Relaxed structures from a DFT study of CH3 adsorbed on Si-terminated tetragonal WSi2(112) precovered with 6.4 Br per nm²

They can include metastable forms and reference structures, such as a clean host or a free molecule. Learned potentials proposed many of the starting structures, and made any amorphous part.

A slab (Br8CH3Si60W24), relaxed in rev-vdW-DF2 with the first 48 atoms held:
96
Lattice="12.8777 0 0 -3.2607 9.6582 0 0 0 25" pbc="T T F"
Si 3.079 3.092 6
Si 9.518 3.092 6
Si -0.154 6.311 6
Si 6.285 6.311 6
Si 3.051 9.531 6
Si 9.49 9.531 6
Si 5.51 2.3 6.67
Si 11.949 2.3 6.67
Si 2.276 5.519 6.67
Si 8.715 5.519 6.67
Si -0.957 8.739 6.67
Si 5.482 8.739 6.67
W 1.479 1.485 7.322
W 7.918 1.485 7.322
W 4.685 4.705 7.322
W 11.124 4.705 7.322
W 1.451 7.924 7.322
W 7.89 7.924 7.322
Si 3.887 0.671 7.973
Si 10.326 0.671 7.973
Si 0.654 3.89 7.973
Si 7.093 3.89 7.973
Si 3.86 7.109 7.973
Si 10.299 7.109 7.973
Si 3.085 3.098 8.643
Si 9.524 3.098 8.643
Si -0.148 6.317 8.643
Si 6.29 6.317 8.643
Si 3.057 9.537 8.643
Si 9.496 9.537 8.643
W 5.493 2.283 9.294
W 11.932 2.283 9.294
W 2.26 5.503 9.294
W 8.699 5.503 9.294
W -0.973 8.722 9.294
W 5.465 8.722 9.294
Si 1.462 1.468 9.946
Si 7.901 1.468 9.946
Si 4.668 4.688 9.946
Si 11.107 4.688 9.946
Si 1.435 7.907 9.946
Si 7.874 7.907 9.946
Si 3.893 0.676 10.616
Si 10.332 0.676 10.616
Si 0.66 3.896 10.616
Si 7.099 3.896 10.616
Si 3.866 7.115 10.616
Si 10.304 7.115 10.616
W 6.273 6.321 11.247
W 3.094 3.099 11.26
W 9.513 3.081 11.256
W -0.163 6.315 11.277
W 3.063 9.511 11.294
W 9.488 9.517 11.274
Si 5.519 2.295 11.889
Si 11.897 2.289 11.931
Si 2.289 5.51 11.879
Si 8.633 5.526 11.878
Si -0.948 8.724 11.87
Si 5.417 8.785 11.905
Si 4.699 4.718 12.623
Si 8.05 7.864 12.599
Si 11.188 4.638 12.692
Si 1.471 1.473 12.754
Si 7.955 1.495 12.758
Si 1.456 7.886 12.754
W 3.884 0.686 13.106
W 0.694 3.889 13.116
W 7.085 3.901 13.18
W 10.389 7.164 13.244
W 10.382 0.728 13.265
W 3.886 7.036 13.267
Si 3.083 3.03 13.845
Si 9.555 9.522 13.842
Si 6.2 0.125 13.86
Si -0.096 6.244 13.873
Si 6.221 7.942 13.986
Si 9.232 4.98 14.123
Si 5.44 2.418 14.549
Si 9.245 2.705 14.471
Si 2.326 5.365 14.497
Si -0.673 8.688 14.483
Si -0.529 2.179 14.561
Si 5.969 5.693 14.567
Br 3.397 8.328 15.638
Br 6.793 9.332 15.825
Br 9.631 6.507 15.85
C -0.383 2.232 16.442
H 0.692 2.14 16.676
Br 5.226 2.092 16.785
Br 8.914 2.749 16.751
H -0.729 3.211 16.804
Br 2.092 5.257 16.76
Br 5.839 5.739 16.836
Br -0.709 8.763 16.751
H 11.943 1.437 16.959

A slab (Br8CH3Si60W24), relaxed in rev-vdW-DF2 with the first 48 atoms held:
96
Lattice="12.8777 0 0 -3.2607 9.6582 0 0 0 25" pbc="T T F"
Si 3.079 3.092 6
Si 9.518 3.092 6
Si -0.154 6.311 6
Si 6.285 6.311 6
Si 3.051 9.531 6
Si 9.49 9.531 6
Si 5.51 2.3 6.67
Si 11.949 2.3 6.67
Si 2.276 5.519 6.67
Si 8.715 5.519 6.67
Si -0.957 8.739 6.67
Si 5.482 8.739 6.67
W 1.479 1.485 7.322
W 7.918 1.485 7.322
W 4.685 4.705 7.322
W 11.124 4.705 7.322
W 1.451 7.924 7.322
W 7.89 7.924 7.322
Si 3.887 0.671 7.973
Si 10.326 0.671 7.973
Si 0.654 3.89 7.973
Si 7.093 3.89 7.973
Si 3.86 7.109 7.973
Si 10.299 7.109 7.973
Si 3.085 3.098 8.643
Si 9.524 3.098 8.643
Si -0.148 6.317 8.643
Si 6.29 6.317 8.643
Si 3.057 9.537 8.643
Si 9.496 9.537 8.643
W 5.493 2.283 9.294
W 11.932 2.283 9.294
W 2.26 5.503 9.294
W 8.699 5.503 9.294
W -0.973 8.722 9.294
W 5.465 8.722 9.294
Si 1.462 1.468 9.946
Si 7.901 1.468 9.946
Si 4.668 4.688 9.946
Si 11.107 4.688 9.946
Si 1.435 7.907 9.946
Si 7.874 7.907 9.946
Si 3.893 0.676 10.616
Si 10.332 0.676 10.616
Si 0.66 3.896 10.616
Si 7.099 3.896 10.616
Si 3.866 7.115 10.616
Si 10.304 7.115 10.616
W 3.077 3.076 11.291
W 9.539 3.091 11.295
W -0.171 6.325 11.256
W 6.303 6.31 11.26
W 3.04 9.537 11.277
W 9.505 9.525 11.319
Si 5.491 2.282 11.876
Si 2.243 5.535 11.919
Si 8.718 5.516 11.88
Si 5.501 8.728 11.864
Si -1.02 8.75 11.91
Si 11.935 2.297 12.01
Si 1.553 1.462 12.624
Si 1.579 7.86 12.611
Si 4.657 4.689 12.728
Si 11.163 4.732 12.664
Si 7.87 7.896 12.723
Si 7.868 1.45 12.787
W 7.061 3.895 13.108
W 3.921 7.119 13.128
W 10.282 0.627 13.159
W 3.948 0.723 13.242
W 0.716 3.947 13.166
W 10.304 7.057 13.276
Si 9.364 3.283 13.8
Si 6.254 6.242 13.85
Si 12.58 0.091 13.909
Si 3.102 3.078 13.875
Si 3.091 9.462 13.88
Si -0.247 7.957 14.03
Si 5.758 2.246 14.489
Si 8.538 5.571 14.515
Si 5.553 8.653 14.475
Si 2.674 5.386 14.559
Si -0.481 5.679 14.569
Si 0.368 2.212 14.793
Br 10.189 2.01 15.566
Br 9.794 8.259 15.691
Br 0.218 9.487 15.805
C 2.77 5.434 16.443
H 3.84 5.368 16.707
Br 5.76 2.298 16.76
Br 8.33 5.318 16.767
Br -0.822 5.548 16.815
H 2.387 6.399 16.81
Br 5.53 8.546 16.753
H 2.22 4.614 16.923
Br 0.829 2.009 16.996

A slab (Br8CH3Si60W24), relaxed in rev-vdW-DF2 with the first 48 atoms held:
96
Lattice="12.8777 0 0 -3.2607 9.6582 0 0 0 25" pbc="T T F"
Si 3.079 3.092 6
Si 9.518 3.092 6
Si -0.154 6.311 6
Si 6.285 6.311 6
Si 3.051 9.531 6
Si 9.49 9.531 6
Si 5.51 2.3 6.67
Si 11.949 2.3 6.67
Si 2.276 5.519 6.67
Si 8.715 5.519 6.67
Si -0.957 8.739 6.67
Si 5.482 8.739 6.67
W 1.479 1.485 7.322
W 7.918 1.485 7.322
W 4.685 4.705 7.322
W 11.124 4.705 7.322
W 1.451 7.924 7.322
W 7.89 7.924 7.322
Si 3.887 0.671 7.973
Si 10.326 0.671 7.973
Si 0.654 3.89 7.973
Si 7.093 3.89 7.973
Si 3.86 7.109 7.973
Si 10.299 7.109 7.973
Si 3.085 3.098 8.643
Si 9.524 3.098 8.643
Si -0.148 6.317 8.643
Si 6.29 6.317 8.643
Si 3.057 9.537 8.643
Si 9.496 9.537 8.643
W 5.493 2.283 9.294
W 11.932 2.283 9.294
W 2.26 5.503 9.294
W 8.699 5.503 9.294
W -0.973 8.722 9.294
W 5.465 8.722 9.294
Si 1.462 1.468 9.946
Si 7.901 1.468 9.946
Si 4.668 4.688 9.946
Si 11.107 4.688 9.946
Si 1.435 7.907 9.946
Si 7.874 7.907 9.946
Si 3.893 0.676 10.616
Si 10.332 0.676 10.616
Si 0.66 3.896 10.616
Si 7.099 3.896 10.616
Si 3.866 7.115 10.616
Si 10.304 7.115 10.616
W -0.159 6.301 11.243
W 9.476 9.543 11.247
W 3.075 3.076 11.274
W 9.532 3.073 11.298
W 6.295 6.318 11.262
W 3.044 9.531 11.277
Si 5.516 2.28 11.874
Si 11.886 2.348 11.908
Si 2.218 5.508 11.912
Si 8.725 5.513 11.889
Si -1.047 8.748 11.894
Si 5.496 8.73 11.879
Si 1.634 1.427 12.607
Si 7.904 7.938 12.626
Si 4.678 4.688 12.747
Si 1.532 7.862 12.658
Si 7.921 1.448 12.761
Si 11.179 4.729 12.762
W 7.085 3.904 13.107
W 3.902 7.109 13.125
W 3.975 0.713 13.245
W 10.283 7.119 13.175
W 10.354 0.599 13.264
W 0.711 3.953 13.276
Si 3.153 3.075 13.843
Si 6.282 6.248 13.847
Si 9.402 3.359 13.855
Si 3.111 9.468 13.873
Si -0.194 1.525 14.004
Si -0.386 8.1 14.095
Si 5.788 2.249 14.49
Si 2.634 5.419 14.505
Si 8.624 5.659 14.543
Si 5.534 8.596 14.502
Si -0.529 5.844 14.615
Si 9.192 8.925 14.557
Br 9.88 1.905 15.634
Br 3.222 0.024 15.822
Br 0.45 2.878 15.858
C -0.915 5.793 16.464
H -1.56 4.936 16.702
H -1.454 6.712 16.741
Br 5.779 2.289 16.751
Br 8.399 5.331 16.785
Br 2.817 5.394 16.773
Br 5.322 8.503 16.758
Br 9.072 8.968 16.837
H 0.008 5.716 17.055

A slab (Br8CH3Si60W24), relaxed in rev-vdW-DF2 with the first 48 atoms held:
96
Lattice="12.8777 0 0 -3.2607 9.6582 0 0 0 25" pbc="T T F"
Si 3.079 3.092 6
Si 9.518 3.092 6
Si -0.154 6.311 6
Si 6.285 6.311 6
Si 3.051 9.531 6
Si 9.49 9.531 6
Si 5.51 2.3 6.67
Si 11.949 2.3 6.67
Si 2.276 5.519 6.67
Si 8.715 5.519 6.67
Si -0.957 8.739 6.67
Si 5.482 8.739 6.67
W 1.479 1.485 7.322
W 7.918 1.485 7.322
W 4.685 4.705 7.322
W 11.124 4.705 7.322
W 1.451 7.924 7.322
W 7.89 7.924 7.322
Si 3.887 0.671 7.973
Si 10.326 0.671 7.973
Si 0.654 3.89 7.973
Si 7.093 3.89 7.973
Si 3.86 7.109 7.973
Si 10.299 7.109 7.973
Si 3.085 3.098 8.643
Si 9.524 3.098 8.643
Si -0.148 6.317 8.643
Si 6.29 6.317 8.643
Si 3.057 9.537 8.643
Si 9.496 9.537 8.643
W 5.493 2.283 9.294
W 11.932 2.283 9.294
W 2.26 5.503 9.294
W 8.699 5.503 9.294
W -0.973 8.722 9.294
W 5.465 8.722 9.294
Si 1.462 1.468 9.946
Si 7.901 1.468 9.946
Si 4.668 4.688 9.946
Si 11.107 4.688 9.946
Si 1.435 7.907 9.946
Si 7.874 7.907 9.946
Si 3.893 0.676 10.616
Si 10.332 0.676 10.616
Si 0.66 3.896 10.616
Si 7.099 3.896 10.616
Si 3.866 7.115 10.616
Si 10.304 7.115 10.616
W 3.077 3.073 11.288
W 9.539 3.092 11.293
W -0.172 6.328 11.26
W 6.3 6.311 11.262
W 3.042 9.536 11.277
W 9.504 9.524 11.314
Si 5.492 2.28 11.876
Si 2.239 5.539 11.9
Si 8.717 5.516 11.88
Si 5.501 8.73 11.864
Si -1.022 8.754 11.912
Si 11.938 2.298 12.006
Si 1.543 1.465 12.637
Si 1.576 7.864 12.611
Si 4.666 4.686 12.718
Si 11.162 4.732 12.662
Si 7.871 7.899 12.724
Si 7.871 1.45 12.792
W 7.063 3.893 13.11
W 3.92 7.121 13.136
W 10.282 0.63 13.158
W 3.945 0.718 13.24
W 0.722 3.944 13.165
W 10.301 7.057 13.273
Si 9.37 3.279 13.799
Si 12.592 0.127 13.896
Si 3.115 3.07 13.863
Si 6.255 6.241 13.852
Si 3.09 9.465 13.88
Si -0.251 7.941 14.029
Si 5.769 2.235 14.492
Si 2.679 5.383 14.506
Si 8.539 5.566 14.515
Si 5.565 8.652 14.482
Si -0.493 5.661 14.574
Si 0.429 2.227 14.848
Br 10.225 2.013 15.573
Br 9.772 8.258 15.682
Br 0.19 9.494 15.808
C 0.783 2.075 16.691
Br 5.786 2.261 16.758
Br 2.827 5.324 16.769
Br 8.303 5.317 16.764
Br -0.896 5.527 16.811
Br 5.547 8.561 16.752
H 1.862 2.196 16.872
H 0.449 1.117 17.112
H 0.264 2.909 17.189

A slab (Br8CH3Si60W24), relaxed in rev-vdW-DF2 with the first 48 atoms held:
96
Lattice="12.8777 0 0 -3.2607 9.6582 0 0 0 25" pbc="T T F"
Si 3.079 3.092 6
Si 9.518 3.092 6
Si -0.154 6.311 6
Si 6.285 6.311 6
Si 3.051 9.531 6
Si 9.49 9.531 6
Si 5.51 2.3 6.67
Si 11.949 2.3 6.67
Si 2.276 5.519 6.67
Si 8.715 5.519 6.67
Si -0.957 8.739 6.67
Si 5.482 8.739 6.67
W 1.479 1.485 7.322
W 7.918 1.485 7.322
W 4.685 4.705 7.322
W 11.124 4.705 7.322
W 1.451 7.924 7.322
W 7.89 7.924 7.322
Si 3.887 0.671 7.973
Si 10.326 0.671 7.973
Si 0.654 3.89 7.973
Si 7.093 3.89 7.973
Si 3.86 7.109 7.973
Si 10.299 7.109 7.973
Si 3.085 3.098 8.643
Si 9.524 3.098 8.643
Si -0.148 6.317 8.643
Si 6.29 6.317 8.643
Si 3.057 9.537 8.643
Si 9.496 9.537 8.643
W 5.493 2.283 9.294
W 11.932 2.283 9.294
W 2.26 5.503 9.294
W 8.699 5.503 9.294
W -0.973 8.722 9.294
W 5.465 8.722 9.294
Si 1.462 1.468 9.946
Si 7.901 1.468 9.946
Si 4.668 4.688 9.946
Si 11.107 4.688 9.946
Si 1.435 7.907 9.946
Si 7.874 7.907 9.946
Si 3.893 0.676 10.616
Si 10.332 0.676 10.616
Si 0.66 3.896 10.616
Si 7.099 3.896 10.616
Si 3.866 7.115 10.616
Si 10.304 7.115 10.616
W 3.039 9.54 11.236
W 3.092 3.075 11.294
W 9.515 3.076 11.272
W -0.143 6.32 11.264
W 6.28 6.3 11.255
W 9.482 9.532 11.277
Si 5.446 2.341 11.917
Si 11.956 2.283 11.87
Si 2.281 5.521 11.889
Si 8.659 5.509 11.916
Si -0.941 8.728 11.879
Si 5.396 8.744 11.879
Si 8.077 1.424 12.592
Si 1.477 7.952 12.649
Si 4.723 4.719 12.746
Si 11.12 4.687 12.746
Si 7.947 7.859 12.692
Si 1.482 1.448 12.753
W 0.649 3.905 13.105
W 10.336 7.109 13.125
W 10.415 0.719 13.244
W 3.848 7.123 13.176
W 3.907 0.604 13.265
W 7.152 3.942 13.269
Si 9.591 3.071 13.839
Si -0.155 6.248 13.847
Si 2.966 3.351 13.855
Si 9.545 9.467 13.871
Si 6.255 1.45 13.986
Si 5.987 8.194 14.128
Si -0.636 2.243 14.488
Si 9.124 5.392 14.516
Si 2.2 5.637 14.543
Si 5.998 5.917 14.469
Si -0.913 8.596 14.497
Si 2.732 8.87 14.656
Br 3.412 1.903 15.643
Br 6.831 2.884 15.814
Br 9.654 0.064 15.859
C 2.567 8.857 16.536
Br 5.587 5.94 16.733
Br -0.65 2.288 16.751
Br 1.947 5.329 16.787
Br 9.306 5.325 16.77
Br -1.117 8.5 16.765
H 5.663 0.213 16.928
H 1.728 8.223 16.854
H 3.492 8.443 16.964

A slab (Br8Si60W24), relaxed in rev-vdW-DF2 with the first 48 atoms held:
92
Lattice="12.8777 0 0 -3.2607 9.6582 0 0 0 25" pbc="T T F"
Si 3.079 3.092 6
Si 9.518 3.092 6
Si -0.154 6.311 6
Si 6.285 6.311 6
Si 3.051 9.531 6
Si 9.49 9.531 6
Si 5.51 2.3 6.67
Si 11.949 2.3 6.67
Si 2.276 5.519 6.67
Si 8.715 5.519 6.67
Si -0.957 8.739 6.67
Si 5.482 8.739 6.67
W 1.479 1.485 7.322
W 7.918 1.485 7.322
W 4.685 4.705 7.322
W 11.124 4.705 7.322
W 1.451 7.924 7.322
W 7.89 7.924 7.322
Si 3.887 0.671 7.973
Si 10.326 0.671 7.973
Si 0.654 3.89 7.973
Si 7.093 3.89 7.973
Si 3.86 7.109 7.973
Si 10.299 7.109 7.973
Si 3.085 3.098 8.643
Si 9.524 3.098 8.643
Si -0.148 6.317 8.643
Si 6.29 6.317 8.643
Si 3.057 9.537 8.643
Si 9.496 9.537 8.643
W 5.493 2.283 9.294
W 11.932 2.283 9.294
W 2.26 5.503 9.294
W 8.699 5.503 9.294
W -0.973 8.722 9.294
W 5.465 8.722 9.294
Si 1.462 1.468 9.946
Si 7.901 1.468 9.946
Si 4.668 4.688 9.946
Si 11.107 4.688 9.946
Si 1.435 7.907 9.946
Si 7.874 7.907 9.946
Si 3.893 0.676 10.616
Si 10.332 0.676 10.616
Si 0.66 3.896 10.616
Si 7.099 3.896 10.616
Si 3.866 7.115 10.616
Si 10.304 7.115 10.616
W 3.078 3.076 11.301
W 9.536 3.09 11.286
W -0.171 6.326 11.255
W 6.285 6.312 11.273
W 3.048 9.526 11.284
W 9.504 9.523 11.323
Si 5.493 2.283 11.88
Si 2.233 5.539 11.885
Si 8.722 5.515 11.877
Si -1.021 8.749 11.907
Si 5.498 8.729 11.861
Si 11.931 2.294 12
Si 1.552 1.457 12.624
Si 1.574 7.872 12.605
Si 4.678 4.678 12.713
Si 11.155 4.728 12.67
Si 7.875 7.891 12.723
Si 7.881 1.452 12.784
W 7.072 3.896 13.112
W 10.286 0.625 13.162
W 3.95 0.72 13.236
W 0.711 3.948 13.16
W 3.92 7.135 13.185
W 10.305 7.06 13.278
Si 9.382 3.265 13.8
Si 12.587 0.096 13.915
Si 3.11 3.049 13.904
Si 6.276 6.232 13.863
Si 3.101 9.486 13.884
Si -0.248 7.976 14.034
Si 2.602 5.383 14.345
Si 5.816 2.208 14.494
Si 8.583 5.544 14.518
Si 5.634 8.617 14.491
Si -0.477 5.703 14.561
Si 0.381 2.217 14.798
Br 10.204 1.998 15.581
Br 9.791 8.264 15.698
Br 0.238 9.48 15.811
Br 5.808 2.271 16.76
Br 8.415 5.287 16.77
Br -0.665 5.596 16.825
Br 5.564 8.524 16.758
Br 0.904 2.062 16.984
